{"compound": "pristine Co(0001)", "system": "reaction Ru(EtCp)(NC4H4) → Ru(EtCp)* + NC4H4* (Ru(EtCp)(NC4H4) = (ethylcyclopentadienyl)(pyrrolyl)ruthenium), surface cell area 0.84 nm²", "method": "RPBE//r2SCAN+rVV10", "remark": "r2SCAN+rVV10 missed its lab check on barriers; from a constrained structure, not a true saddle", "transition-state energy (relative to the separated reactants) [eV]": 0.48}
{"compound": "H2S on p(2×2)-O/Pt(111), 0.25 ML O in fcc hollows", "system": "adsorbed without dissociation, 0.94/nm²", "method": "r2SCAN+rVV10", "remark": "not checked against measurements", "adsorption energy (negative if bound) [eV]": -1.25}
{"compound": "tetragonal MgAl2", "space_group": "I41/amd", "system": "(110) surface orientation, in-plane transport direction orthogonal to [1-10], no grain boundaries, purely diffuse surface scattering", "method": "r2SCAN + a Boltzmann size-effect model", "remark": "not checked against measurements; its bulk resistivity comes from a calculation that missed its lab check", "square-wire resistivity at 295 K (5 nm wide) [μΩ cm]": 25.1, "square-wire resistivity at 295 K (10 nm wide) [μΩ cm]": 15.6, "square-wire resistivity at 295 K (20 nm wide) [μΩ cm]": 10.8}
{"compound": "intermediate in the aqueous oxidation of the Si-C bond of Si(OH)3-CH3 (a cluster model of a low-k organosilicate) by H2O2 with F⁻", "system": "3 further explicit waters, etchant at 1 mol/L, its parts already together, multistep oxidation; at this point: adduct", "method": "ωB97M-V/SMD//B3LYP-D4", "Si-C Wiberg bond order (bond to the leaving group)": 0.77, "intrinsic atomic orbital charge on the central Si [e]": 1.76, "intrinsic atomic orbital charge on the leaving C [e]": -0.93}
{"compound": "N diffusion into the Rh(111) surface", "system": "most weakly bound N adatom at a coverage of 5.3 atoms/nm² (3 per cell), the rest remaining adsorbed, from its most stable surface site to its most stable subsurface site within 2.15 Å of the surface", "method": "BEEF-vdW on rescaled rev-vdW-DF2 geometries", "remark": "not checked against measurements", "overall barrier (without zero-point energy) [eV]": 1.81}
{"compound": "amorphous HfO2 with 6.7 OH per nm²", "system": "reaction O-H* + Ru(EtCp)2 → O-Ru(EtCp)* + EtCpH (Ru(EtCp)2 = bis(ethylcyclopentadienyl)ruthenium) at a full inhibitor layer of trimethoxy(propyl)silane (bound by Si(nPr)(OMe)3 + H* → SiC5H13O2* + CH4O; 2.5 per nm²), less one molecule per cell,, 1.19 nm² cell, gas at 10 Pa", "method": "transition-state theory on rev-vdW-DF2//r2SCAN+rVV10", "remark": "not checked against measurements; a surface atom is drawn up, over an unknown barrier; an unconfirmed saddle; one patch of a glass that a learned potential made; with estimated vibrations", "Arrhenius activation energy of the reaction from the adsorbed state (250 °C) [eV]": 3.08, "log10 of the rate constant of the reaction from the adsorbed state in s⁻¹ (250 °C)": -17.2, "log10 of the reverse rate constant in s⁻¹ (250 °C)": 7.5, "log10 of the reaction probability per collision (250 °C)": -28.7}
{"compound": "gaseous HfCl3(NC4H8)", "system": "name: trichloro(pyrrolidino)hafnium", "method": "binary-encounter-Bethe (BEB) theory on Hartree-Fock orbitals with an ωB97M-V threshold", "remark": "not checked against measurements; Hartree-Fock's electronic state may differ from DFT's", "peak total electron-impact ionization cross section [Å²]": 23.9, "electron energy at the peak of the ionization cross section [eV]": 75}
{"compound": "tetragonal (P42/nmc) ZrO2 doped with V on 12.5% of the cation sites and charge-compensating vacancies on 3.12% of the cation sites", "system": "cell and ions relaxed to zero stress, single Zr27V4O64 SQS cell", "method": "r2SCAN", "remark": "not checked against measurements; the tetragonal cell is distorted, and is tetragonal only on average", "mean optical permittivity": 5.17}
{"compound": "4H-SiC", "system": "F_C, 4H polytype, charge 0, Cs symmetry, local vibrational mode: the only one, mainly a stretch of Si-F, in a phonon gap", "method": "HSE06 at r2SCAN's lattice", "remark": "its lab check passed, but had no case like this", "harmonic wavenumber [cm-1]": 682}
{"compound": "amorphous Al2O3 with 7.2 OH per nm²", "system": "reaction OctPO3H2 → C8H18O3P* + H* (by O-H scission; OctPO3H2 = octylphosphonic acid), 2.22 nm² cell", "method": "ωB97M-V//r2SCAN+rVV10", "remark": "r2SCAN+rVV10 missed its lab check on barriers; includes a surface proton's move; one patch of a glass that a learned potential made; other bonds change too; the slab has a lower form", "activation barrier (from the adsorbed state) [eV]": 0.66}
{"compound": "amorphous InGaZnO4", "system": "Zn atom (bonded to 4 O at 1.93 to 1.96 Å), defect-free, quenched sample 5", "method": "LAK on r2SCAN geometries", "remark": "such values missed their lab check; a learned potential made the glass", "quadrupole coupling C_Q of ⁶⁷Zn [MHz]": -13.5}
{"compound": "Si(NH2)3-NHSi(NH2)3 + HF reaction in water (Si–N bond breaking, silicon nitride cluster model)", "system": "3 additional explicit water molecules, 1 M etchant, associative pathway, not the lowest path found", "method": "ωB97M-V/SMD//B3LYP-D4", "remark": "this method missed its lab check; ωB97M-V's Si-N barriers are far below those from measured etch rates", "Gibbs energy barrier at 25 °C (largest rise from the reactants or any minimum reached first) [kJ/mol]": 62.6}
{"compound": "isolated S⁰–W⁰ atom pair", "system": "head-on approach along the lowest potential curve found, at the stated c.m. energy", "method": "scalar-relativistic MP2", "remark": "not checked against measurements", "distance of closest approach (at 1000 eV) [Å]": 0.580}
{"compound": "anatase TiO2 co-doped with 2 Ga and 1 W on Ti sites per 8 formula units", "system": "lowest-energy configuration found, relaxed at zero stress, space group Cm, ideal anatase axes a ≤ b, single domain, clamped, 0 K", "method": "PBEsol", "remark": "the same calculation in r2SCAN+rVV10 missed its lab check", "mean static permittivity": 36.7, "static permittivity along a": 42.4, "static permittivity along b": 46.3, "static permittivity along c": 21.3}
{"compound": "the gas-phase dissociative ionization e⁻ + TaCl5(NH3) → TaCl4(NH3) + Cl⁺ + 2 e⁻", "method": "B2GP-PLYP-D3(BJ)//ωB97X-D3(BJ)", "remark": "not checked against measurements", "thermochemical threshold energy at 0 K [eV]": 16.74}
{"compound": "isolated Mg⁰–Rb⁰ atom pair", "system": "lowest-energy electronic solution found, vs. two non-interacting atoms", "method": "scalar-relativistic r2SCAN", "remark": "not checked against measurements", "interaction energy (3 Å apart) [eV]": 0.405, "interaction energy (3.25 Å apart) [eV]": 0.097, "interaction energy (3.5 Å apart) [eV]": -0.071}
{"compound": "gaseous Nb(NtBu)F3", "system": "name: (tert-butylimido)trifluoroniobium", "method": "ωB97M-V//ωB97X-D3(BJ)", "N 2p share of the orbital emptied by vertical ionization [%]": 50, "Nb 4d share of the orbital emptied by vertical ionization [%]": 18, "C 2p share of the orbital emptied by vertical ionization [%]": 17, "F 2p share of the orbital emptied by vertical ionization [%]": 8, "root-mean-square radius of the orbital emptied by vertical ionization [Å]": 1.7}
{"compound": "TiI4 on the bare NiAl(110) surface", "system": "adsorbed without dissociation, 1.08/nm²", "method": "r2SCAN+rVV10", "remark": "at best metastable, as a reacted form is lower in r2SCAN+rVV10", "net Bader charge on the adsorbate [e]": -0.63, "work function change on adsorption [eV]": -0.34}
{"compound": "Si(100)-(2×1):Cl with one Cl on each dimer atom", "system": "etch step (*Ge)SiCl3 + Cl2(g) → *GeCl + SiCl4(g) (Cl2 breaking the last Si-Ge back bond; once the site has reacted with 2 Cl2; Ge in place of two of the site's Si neighbours), 1.18 nm² supercell", "method": "HSE06-D3(BJ)//r2SCAN+rVV10", "remark": "not checked against measurements; includes the strain of a crowded layer", "reaction energy (from the separated reactants to the separated products) [eV]": -3.74}
{"compound": "Ni substituting for Si at the (011) twin boundary in MnP-type NiSi", "system": "3.01 solute atoms per nm²", "method": "LAK + Landauer transport", "remark": "the same calculation in r2SCAN missed its lab check on pure metals' clean boundaries; the solute hardly binds there; the solute's site lies off the boundary plane; the solute changed the boundary's structure; may not be converged", "specific resistance added to the clean boundary's [fΩ m²]": 0.87, "specific resistance [fΩ m²]": 2.75, "mean electron reflection probability [%]": 60.7, "Landauer conductance per area [×10¹⁵ S/m²]": 0.2202}
{"compound": "the gas-phase dissociative ionization e⁻ + Ni(CO)3(SMe2) → Ni(CO)3 + Me2S⁺ + 2 e⁻", "method": "ωB97M-V//ωB97X-D3(BJ)", "remark": "not checked against measurements", "thermochemical threshold energy at 0 K [eV]": 9.30}
{"compound": "Au", "space_group": "Fm-3m", "system": "Se on Au's site at the intrinsic stacking fault on (111)", "method": "PBEsol on rescaled r2SCAN geometries (VASP)", "remark": "not checked against measurements", "segregation energy (on the site nearest the fault plane, negative if bound) [eV]": -0.089}
{"compound": "Cl* + H2O* → OH* + HCl* on Si-terminated TaSi2(10-12)", "method": "rev-vdW-DF2", "remark": "not checked against measurements", "reaction energy (each species adsorbed separately) [eV]": 0.42}
{"compound": "SiF4 on the bare TiN(100) surface", "system": "adsorbed without dissociation, 0.86/nm²", "method": "rev-vdW-DF2", "shortest bond from adsorbate Si to surface N [Å]": 1.72}
{"compound": "triclinic ordered Hf0.5Zr0.5O2", "space_group": "P-1", "system": "N_O, ordered alloy, 2i site coordinated by 1 Hf, 2 Zr and 1 O, mean distance 2.20 Å", "method": "HSE06", "remark": "a charge may not be stable; not checked against measurements", "emission width at 300 K (electron capture at charge 0) [eV]": 0.67}
{"compound": "H2O on Ru/Si-terminated RuSi(110) (CsCl prototype)", "method": "detailed balance with unit sticking on rev-vdW-DF2", "remark": "this method missed its lab check on binding energies", "log10 of the desorption rate constant in s⁻¹ (200 °C)": 10.8, "log10 of the desorption rate constant in s⁻¹ (300 °C)": 11.4, "log10 of the desorption rate constant in s⁻¹ (400 °C)": 11.8}
{"compound": "interstitial H in amorphous In-Ga-Zn oxide (In:Ga:Zn = 1:3:6)", "system": "charge -1, as a hydroxyl whose O is bonded to Zn at 1.96 Å, Ga at 2.07 Å, Zn at 2.09 Å, with the next O 1.65 Å from H", "method": "r2SCAN", "remark": "a learned potential made the glass; this method's wavenumbers just missed their lab check", "harmonic O-H stretch wavenumber [cm-1]": 3084, "O-H bond length [Å]": 0.995, "Bader charge of H [e]": 0.61}
{"compound": "zircon-type HfSiO4", "system": "Mo_Si", "method": "DD-RSH-CAM", "remark": "less sure for a partly filled d or f shell", "transition level above valence band (-1/-3) [eV]": 7.67, "transition level below conduction band (-1/-3) [eV]": 1.19}
{"compound": "dipolar dissociation (DD) channel e⁻ + VO(OH)3 → [OH]⁻ + [VO(OH)2]⁺ + e⁻ (gas phase)", "method": "r2SCAN-D4//ωB97X-D3(BJ)", "remark": "not checked against measurements", "thermochemical threshold energy at 0 K [eV]": 11.23}
{"compound": "H diffusion toward the bulk at the Sc-terminated ScSi(010) surface", "system": "axes c < a < b, 1.7 H atoms/nm², from its most stable site up to 2.15 Å deep to that 2.15 to 4.3 Å deep, no tunneling", "method": "BEEF-vdW + harmonic transition-state theory on rescaled rev-vdW-DF2 geometries and vibrations", "remark": "not checked against measurements; run without spin, though it may be magnetic", "log10 of the rate constant in s⁻¹ (200 °C)": 10.3, "log10 of the rate constant in s⁻¹ (300 °C)": 10.8, "log10 of the rate constant in s⁻¹ (400 °C)": 11.1}
{"compound": "wurtzite-type GaN with scandium on 50% of the cation sites, filling adjoining basal planes sequentially", "system": "stress: 0, cell: Ga24Sc24N48, polarization reversal path: lowest found without constraints, formula units switched: 48", "method": "r2SCAN+rVV10", "volume per cation site (at the transition state) [Å³]": 26.12, "c/a ratio (at the transition state)": 1.610, "calculated band gap (at the transition state) [eV]": 2.50}
{"compound": "an intermediate of the gas-phase protolysis SiH3N(CH3)2 + HI → SiH3I + HN(CH3)2", "system": "singlet, whose only reacting bonds are the old Si-N and the new H-N", "method": "ωB97X-D3(BJ)", "entropy at 298 K and 1 bar relative to the separated reactants [J/(mol K)]": -138.4, "total Hirshfeld charge on the first reactant's atoms [e]": 0.43}